ωB97M-V/C-PCM//B3LYP-D4 run on the aqueous oxidation of the Si-Ge bond of SiH(OH)2-GeH3 (a cluster model of SiGe) by H2O2 with F⁻, 3 further explicit waters, etchant at 1 mol/L, its parts already together, multistep oxidation (remark: this method missed its lab check; ωB97M-V's barriers for Ge and SiGe are far above those from measured etch rates) finished: Gibbs free energy barrier at 25 °C (largest rise from the reactants or any preceding minimum) = 54.4 kJ/mol, decadic logarithm of the Eyring–Polanyi rate per bond in s⁻¹ at 25 °C with the pre-formed etchant complex at 1 mol dm⁻³ = 3.3